- Ni2GaSi (P4/mmm), (110) surface, 3.9 Å film: MACE-MPA-0 (machine-learned potential) E_surf 1.07 J/m2
- orthorhombic Sc2SbSe (Pmmn, orthorhombic), (001) face, 6.9 Å film: DFT-PBEsol E_surf 1.05 J/m2
- tetragonal MnSi2 (I4/mmm, tetragonal), (001) face, 7.3 Å film: DFT (LDA) (remark: doubtful: it includes the strain energy of another functional's geometry) E_surf 2.34 J/m2
- orthorhombic Y2Ge3 (Immm, orthorhombic), (001) face, 4.2 Å film: optB88-vdW (remark: doubtful: it includes the strain energy of another functional's geometry) E_surf 1.88 J/m2
- cubic CoIrHfSc (F-43m, cubic), (110) face, 4.5 Å film: r2SCAN+SOC E_surf 1.95 J/m2
- FeCuO3 (R-3), (0001) surface, 4.5 Å film: DFT-r2SCAN (remark: not the ground state) E_surf 0.57 J/m2
- tetragonal Zn2ZrMg (P4/mmm, tetragonal), (110) face, 6.5 Å film: r2SCAN+SOC E_surf 1.32 J/m2
- Zr2IrZn (P21/m), (010) surface, 4.3 Å film: DFT-r2SCAN E_surf 1.81 J/m2